| Formula | Space group | System | Method | Remark | E<sub>form</sub> [eV] |
|---|---|---|---|---|---|
| BaCu<sub>2</sub>GaS<sub>4</sub> | I-42m | neutral antisite Ga on the S sublattice (GaS), 32-atom host supercell, chemical potentials taken from the elemental phases | DFT (r2SCAN) | - | 1.9 |
| Hf<sub>6</sub>IrSb<sub>2</sub> | P31m | neutral Hf vacancy defect (VHf) (14-fold site), 27-atom host supercell, chemical potentials taken from the elemental phases | optB88-vdW | doubtful: it includes the strain energy of another functional's geometry | 2.4 |